Task: estimate the r2SCAN+rVV10 result for the reaction Si-H* + Zr(NMe2)4 → Si-Zr(NMe2)3* + HNMe2 (ligand exchange on a hydrogen-ended surface) on Si(111):H (one H per top-layer Si) (A_cell = 1.15 nm²) (remark: its k-points omit Γ, so the gap may be too wide).
Answer: calculated HOMO–LUMO gap of the thin slab before reaction (including surface states) 1.43 eV, calculated E_LUMO − E_HOMO of the thin slab in the TS configuration (surface states counted) 1.42 eV and calculated gap between the highest occupied and lowest unoccupied levels of the reacted thin slab (surface states included, any gaseous product removed) 1.42 eV